Simulation summary

crystal & method & remark & valence offset (film less substrate) [eV] & conduction offset (film less substrate) [eV] \\
\hline
P42/mnm MgF2(110)/Pnma Ca3SiO(001) heterojunction & r²SCAN+rVV10 with HSE06 band edges & - & -8.18 & 0.898 \\
Fd-3m MgAl2O4(100)/P-4m2 InGaAs2(112) [zincblende (110)] heterojunction, lattice match 4 & r²SCAN+rVV10 with HSE06 band edges & - & -4.86 & 1.85 \\
P3121 GeO2(01-11)/P3121 Te(10-10) heterojunction, lattice match 2 & r²SCAN+rVV10 with HSE06 band edges & - & -4.16 & 0.865 \\
I41/a BaWO4(001)/Fm-3m CdF2(110) heterojunction & r²SCAN+rVV10 with HSE06 band edges & - & 1.90 & 2.89 \\
Ia-3 Dy2O3(110)/F-43m GaP(110) heterojunction & r²SCAN+rVV10 with HSE06 band edges & 4f levels left out & -2.81 & 0.467 \\
R-3m CuAlO2(01-12)/R3m GeTe(11-20) heterojunction & r²SCAN+rVV10 with HSE06 band edges & - & -1.18 & 1.61 \\
F-43m BN(110) on R-3m Sb2Te3(0001) & r²SCAN+rVV10 with HSE06 band edges & - & -3.08 & 2.50 \\
P2/c ZnWO4(110) on Fm-3m ZrO2(110) & r²SCAN+rVV10 with HSE06 band edges & - & -0.530 & -1.18 \\